Computed values

Zn4SnSSe4 (R3m) by r²SCAN -> density of states within about 0.2 eV of the Fermi energy 0.118 states/eV per atom
CsRbAuF6 (Cm), under biaxial strain of +2% in the (010) plane by PBEsol (remark: doubtful: the average over energy may be far from the value at the Fermi level itself, and can even change the other way) -> density of states within about 0.2 eV of the Fermi energy 0.595 states/eV per atom
BaCa2Ag (P4/mmm) by r2SCAN-L -> density of states within about 0.2 eV of the Fermi energy 1.099 states/eV per atom, avg. Fermi velocity vF 2.995 10⁵ m/s
TiVRu2Si4 (P4/mmm), constrained to the TiVNi2Si4 lattice by optB86b-vdW -> density of states within about 0.2 eV of the Fermi energy 0.725 states/eV per atom, spin polarization around the Fermi energy 8.34 %, largest on-site spin moment 0.512 μB
HfScZnGa (I-4m2), constrained to the HfTiZnGa lattice by PBEsol -> density of states within about 0.2 eV of the Fermi energy 0.721 states/eV per atom, avg. Fermi velocity vF 3.652 10⁵ m/s
ZrP (Fm-3m) by LDA -> density of states within about 0.2 eV of the Fermi energy 0.452 states/eV per atom, avg. Fermi velocity vF 7.881 10⁵ m/s, direction-averaged Drude plasma frequency 6.614 eV, orientation-averaged ρλ product 9.445 10⁻¹⁶ Ω m²
Co4Al3Ge (P4/mmm), under biaxial strain of -3% in the (001) plane by r²SCAN -> density of states within about 0.2 eV of the Fermi energy 0.276 states/eV per atom, spin polarization around the Fermi energy 49.76 %, largest on-site spin moment 0.744 μB
RuRh4Ga5 (P4/mmm) by LDA -> density of states within about 0.2 eV of the Fermi energy 0.267 states/eV per atom
BaInSi2Ge (Imm2) by PBEsol -> density of states within about 0.2 eV of the Fermi energy 0.407 states/eV per atom, direction-averaged Drude plasma frequency 4.454 eV, orientation-averaged ρλ product 17.73 10⁻¹⁶ Ω m²
InGaNSb (Pmn21) by PBEsol -> density of states within about 0.2 eV of the Fermi energy 0.269 states/eV per atom, Hill shear modulus 31.82 GPa, E_VRH 84.07 GPa, ν_VRH 0.321, longitudinal wave speed cL in a polycrystal 4.182 km s⁻¹, transverse acoustic velocity vT in polycrystalline form 2.147 km s⁻¹
BaCaCu2Ga2 (P-3m1) by vdW-DF3-opt1 -> density of states within about 0.2 eV of the Fermi energy 0.816 states/eV per atom
Hf2NbS3Te3 (P3m1) by r2SCAN+rVV10 -> density of states within about 0.2 eV of the Fermi energy 0.465 states/eV per atom, Hill shear modulus 22.41 GPa, E_VRH 54.78 GPa, C11 102.2 GPa, C12 21.54 GPa, C13 10.48 GPa
Sc2IrNi3 (R-3m) by SOGGA11 -> density of states within about 0.2 eV of the Fermi energy 1.046 states/eV per atom
Mo2C (P-3m1) by HSE06 -> density of states within about 0.2 eV of the Fermi energy 0.380 states/eV per atom, avg. Fermi velocity vF 7.715 10⁵ m/s
Sr3ZnAl3Si2 (P-62m) by PBEsol (remark: doubtful) -> density of states within about 0.2 eV of the Fermi energy 0.420 states/eV per atom
Y2PtAg (Amm2) by BEEF-vdW -> density of states within about 0.2 eV of the Fermi energy 0.665 states/eV per atom, avg. Fermi velocity vF 4.116 10⁵ m/s
Nb3IrPt2 (P4/mmm) by HSE06 -> density of states within about 0.2 eV of the Fermi energy 0.513 states/eV per atom
β-ZrSi (Cmcm), +1% biaxial strain in the (010) plane by OFR2 -> density of states within about 0.2 eV of the Fermi energy 0.290 states/eV per atom, strain-induced change in total energy 3.485 meV atom⁻¹, mean in-plane stress σ∥ (positive = tensile) 3.207 GPa
SrMg2Sn2 (I4/mmm) by TM -> density of states within about 0.2 eV of the Fermi energy 0.385 states/eV per atom
NiAuSn (I4/mmm), -0.75% uniaxial strain along [100] by LDA (VWN) -> density of states within about 0.2 eV of the Fermi energy 0.664 states/eV per atom
SnPb3CGe3 (P3m1) by r²SCAN -> density of states within about 0.2 eV of the Fermi energy 0.200 states/eV per atom
CdSn2As2 (R-3m) by PBEsol -> density of states within about 0.2 eV of the Fermi energy 0.283 states/eV per atom, Hill shear modulus 25.85 GPa, E_VRH 67.52 GPa, C11 102.2 GPa, C12 40.11 GPa, C13 39.72 GPa
L12 Pt3Ag (Pm-3m), -1.6% uniaxial strain along [001] by LAK (remark: doubtful) -> density of states within about 0.2 eV of the Fermi energy 0.936 states/eV per atom
TiTa2CN2 (P-3m1) by r²SCAN -> density of states within about 0.2 eV of the Fermi energy 0.424 states/eV per atom, direction-averaged Drude plasma frequency 8.173 eV, ħω_p,ab 8.258 eV, ħω_p,c 8.001 eV, orientation-averaged ρλ product 6.221 10⁻¹⁶ Ω m², ab-plane ρ × λ 6.133 10⁻¹⁶ Ω m²
D019 Ti3In (P6_3/mmc) by LDA -> density of states within about 0.2 eV of the Fermi energy 1.050 states/eV per atom
ScV2N2 (Immm) by rSCAN -> density of states within about 0.2 eV of the Fermi energy 0.473 states/eV per atom
Rh2Cu3 (I4/mmm), at 4 GPa by HISS (remark: doubtful: it relaxed to a cell whose proportions differ from the given one's by over 8%) -> density of states within about 0.2 eV of the Fermi energy 0.361 states/eV per atom, spin polarization around the Fermi energy -30.75 %, largest on-site spin moment 1.318 μB
LaAg2 (I4/mmm) by LDA (VWN) -> density of states within about 0.2 eV of the Fermi energy 0.666 states/eV per atom, avg. Fermi velocity vF 4.788 10⁵ m/s
Au4InSn3 (Pmm2) by WC -> density of states within about 0.2 eV of the Fermi energy 0.333 states/eV per atom
CrMo4 (R-3m) by PBEsol -> density of states within about 0.2 eV of the Fermi energy 0.676 states/eV per atom
ScZn2NiB (P4/mmm) by HSEsol -> density of states within about 0.2 eV of the Fermi energy 0.257 states/eV per atom
WNb2Mo3 (P4/mmm) by rev-vdW-DF2 -> density of states within about 0.2 eV of the Fermi energy 0.540 states/eV per atom